We ran a mean-field microkinetic model on rev-vdW-DF2 (worse than guessing on published processes) on the three-pulse thermal ALD process for CoSi2 with CoCl2 first, Si2Cl6 second and H2 third on Co- and Si-co-terminated CoSi2(110) (doses: 10 Pa for 2 s then 100 Pa for 10 s then 100 Pa for 10 s, with 5 s purges) (remark: this model missed its lab check; growth may be false or begin too cold, as the functionals may put it too far downhill; growth from the precursor alone may be false; some by-products' volatility is assumed; self-limited growth, off the film's composition; growth may be false, as a reactant would probably just condense) and found that its net areal density of Co atoms added per cycle at 100 °C is 3.5 atoms/nm², its net areal density of Si atoms added per cycle at 100 °C is 0.0052 atoms/nm², its net areal density of Co atoms added per cycle at 200 °C is 3.0 atoms/nm² and its net areal density of Si atoms added per cycle at 200 °C is 0.20 atoms/nm².
When substitutional N on the As site in zincblende indium arsenide (zero net charge) is calculated with PBEsol (partly with r2SCAN force constants) + T-matrix (remark: not checked against measurements; the host's gap nearly or wholly closes in this functional), the first (lowest) phonon-scattering resonance frequency, from phase shifts, whether sharp or broad is 2.2 THz.
We ran r2SCAN-D4/SMD//B3LYP-D4 on Ge–Si oxidation by ClO⁻(aq) in SiGe modeled as the GeH(SiH3)(OH)-SiH3 cluster (3 additional explicit water molecules, 1 M etchant, single-step oxidation, alternative to the lowest pathway found) (remark: this method missed its lab check; only the oxidant's O transfer was searched, and its Cl transfer may be much faster; ωB97M-V's barriers for Ge and SiGe are far above those from measured etch rates) and found that its ΔG‡(25 °C, largest rise from reactants or any earlier minimum) is 24.5 kJ mol⁻¹.
We ran r2SCAN with semicore states on an O atom (bonded to 3 In and 1 Ga at 2.03 to 2.21 Å) in amorphous InGaZnO4 (cooled at 3 K/ps) (defect-free, quenched sample 6) (remark: such values missed their lab check; a learned potential made the glass) and found that its oxygen-17 quadrupolar coupling C_Q is 2.06 MHz.
We ran HSE06 on Pt in an interstitial position in zincblende gallium arsenide (μ_tot(q = +1) = 1 μB, μ_tot(q = 0) = 0 μB) and found that its trap level Et − Ev (+1/0) is 0.22 eV and its trap depth Ec − Et (+1/0) is 1.13 eV.
We ran LAK on r2SCAN geometries on an O atom (bonded to 3 Ga at 1.83 to 2.02 Å) in amorphous In-Ga mixed oxide with a molar In-to-Ga ratio of 1:5 (defect-free, melt-quenched sample 8) (remark: such values missed their lab check; a learned potential made the glass) and found that its oxygen-17 quadrupolar coupling C_Q is 4.88 MHz.
When Cd-doped InAlP2 (P-4m2, 1.4×10²¹ cm⁻³, 12.5% of In sites substituted) (neutral dopants arranged periodically in an ordered alloy, fixed undoped r2SCAN cell, without spin-orbit interaction) is calculated with r2SCAN (remark: not checked against measurements), the doping-induced valence band edge shift (aligned at the host cores) is 0.152 eV, the spectral weight retained by the valence band edge is 92 %, the cadmium character of the valence band edge is 5.4 %, the CBM energy of the doped crystal relative to the pristine CBM, after alignment at the host cores is 0.113 eV, the conduction-band-edge spectral weight after doping is 99 % and the Cd-projected weight of the conduction-band edge is 3.1 %.
We ran r2SCAN with semicore states on the 48 Ga atoms in amorphous In-Ga-Zn-O (In:Ga:Zn = 1:4:1) (defect-free, melt-quenched sample 7) (remark: such values missed their lab check; a learned potential made the glass) and found that its site-averaged absolute value of C_Q for ⁷¹Ga (all Ga sites) is 18.7 MHz, its average magnitude of C_Q(⁷¹Ga) for the 27 Ga atoms bonded to 4 O is 19.8 MHz, its average magnitude of C_Q(⁷¹Ga) for the 18 Ga atoms bonded to 5 O is 18.0 MHz and its average magnitude of C_Q(⁷¹Ga) for the 3 Ga atoms bonded to 6 O is 14.0 MHz.
When substitutional Os on the In site in zincblende indium phosphide in F-43m (most favourable atomic arrangement for each defect charge) is calculated with r2SCAN, the trap level Et − Ev (+1/0) is 0.87 eV, the d(ET − EV)/dp, +1/0 level is -9 meV/GPa and the shift per unit pressure of the (+1/0) trap depth measured from the conduction band edge, EC − ET is 94 meV/GPa.
We ran r2SCAN+rVV10//rev-vdW-DF2 on C2H2* → 2 CH* on mixed Al/Co-terminated CoAl(110) with 7.7 Al(CH3)/nm² preadsorbed (0.91 nm² of surface per periodic cell) (remark: not checked against measurements; the energy of spin polarization is rev-vdW-DF2's; the slab's lower magnetic state isn't used) and found that its ΔE_rxn (species adsorbed separately) is 0.49 eV.
We ran LDA on wurtzite Al0.67Sc0.33N with Mg on 4.17% of the cation sites and Hf on 4.17% of the cation sites (stress-free, one quasi-random Al28Sc16Hf2Mg2N48 cell, uniform polarization reversal through the layered hexagonal structure) (remark: not checked against measurements) and found that its energy of the polarization-reversed state with respect to the starting state, for a fixed dopant arrangement is 6.1 meV per formula unit and its spontaneous polarization Ps (half the switched charge along c) is 98.4 μC/cm².
We ran DD-PBE0 on HSE06 geometries on Ti on Si's site next to interstitial F in 4H-SiC in P63mc (4H polytype, charge 0, spin 1/2, on the quasi-cubic site of Si, about Cs symmetry, nucleus: Si with 4 C at 1.81 to 1.96 Å and 1 Ti at 2.58 Å, 2.58 Å from the atom with the most spin) (remark: this charge is never the stable one) and found that its site spin magnetisation (Voronoi-cell integration) is 0.040 electrons.